Simulation summary

1. vacant O site near the boundary between non-crystalline Al2O3 and non-crystalline InGaZn4O7, 1.3 Å from interface 2 in a-Al2O3, coordinated by 2 Al and 1 In: DFT-r2SCAN (remark: one site in one model; one charge is only metastable; includes a wider rearrangement of the stack; a lower structure may be missing; the same calculation in HSE06 missed its lab check) (+2/0) charge transition level above the a-InGaZn4O7 VBM 2.49 eV
2. one Pd atom on suspended single-layer 1H-WSe2 with a vacancy cluster of one W plus its six nearest-neighbour Se atoms: RPBE on r²SCAN+rVV10 geometries (remark: the same calculation in r2SCAN+rVV10 missed its lab check; the empty opening is metastable) maximum binding energy over all sites, relative to the free atom (positive = bound) 4.18 eV, energy at the penetration transition state, referenced to the free atom -4.06 eV, energy change from an adatom on the pristine sheet to the most stable site -3.02 eV, transition-state energy for passing through the sheet, relative to an adatom on the pristine sheet -2.90 eV
3. pristine α-Al2O3(0001), ordered monolayer of C6H6O (R-OH → RO* + H*, R = phenyl, H* on a surface anion): optB88-vdW on rev-vdW-DF2 geometries (remark: not checked against measurements; a small difference, which magnifies errors) reaction energy per additional molecule as coverage goes from 2.56 to 3.41 nm⁻² (negative if favourable) -2.3 eV, reaction energy per additional molecule as coverage goes from 3.41 to 5.11 nm⁻² (negative if favourable) -1.7 eV
4. amorphous In-Ga oxide (In:Ga = 2:1), O atom (bonded to 2 In and 2 Ga; 3.63 Å from the defect) at an O vacancy holding two H (charge +2; as one H on metal and a hydroxyl; the missing O was bonded to 3 In and 1 Ga; nearest metals In at 2.1 Å, Ga at 2.1 Å, In at 2.4 Å, In at 2.6 Å and In at 3.3 Å): LAK on r²SCAN geometries (remark: such values missed their lab check; a learned potential made the glass) ¹⁷O quadrupolar coupling constant C_Q 2.62 MHz
5. SiCl* + H* → HCl* + Si* on the silicon-terminated (10-12) surface of TaSi2: harmonic transition-state theory on RPBE//rev-vdW-DF2 log₁₀(k_1/s⁻¹), forward step, per site with θ = 1 for each adsorbed reactant, T = 200 °C -5.2, log₁₀(k_1/s⁻¹), forward step, per site with θ = 1 for each adsorbed reactant, T = 300 °C -1.9, log₁₀(k_1/s⁻¹), forward step, per site with θ = 1 for each adsorbed reactant, T = 400 °C 0.3, common logarithm of the rate constant of the back reaction in s⁻¹ per site, at 300 °C and unit coverages 6.8
6. bare Ru(0001) surface, reaction AlMe2(OiPr) → AlMe(OiPr)* + Me* (AlMe2(OiPr) = isopropoxodimethylaluminium) at a full inhibitor layer of butanethiol (bound by BuSH → C4H9S* + ½ H2; 5.7 per nm²), 1.57 nm² supercell: r²SCAN+rVV10 (remark: not checked against measurements; an unconfirmed saddle; the inhibitors move aside, over an unknown barrier) TS energy relative to separated reactants 1.74 eV, E_a from the adsorbed state 2.20 eV
7. oxygen solute at the Σ3[1-10](111) symmetrical tilt grain boundary in body-centered cubic tungsten, solute on the W site 1.4 Å away from the interface plane, boundary area of 0.70 nm² per solute atom: DFT-r2SCAN (remark: this method missed its lab check; the solute relaxes over 1 Å off that site) segregation energy from interstitial solution in bulk tungsten (negative when the solute is bound) -1.78 eV
8. surface reaction CHC_ads → CH_ads + C_ads at the Al/Co-terminated (110) surface of CoAl: harmonic transition-state theory on rev-vdW-DF2 (remark: this method missed its lab check on barriers) log10 of the rate constant of the forward reaction in s⁻¹ at 200 °C -3.3, log10 of the rate constant of the forward reaction in s⁻¹ at 300 °C -0.5, log10 of the rate constant of the forward reaction in s⁻¹ at 400 °C 1.5, common logarithm of the rate constant of the back reaction in s⁻¹ per site, at 300 °C and unit coverages 0.0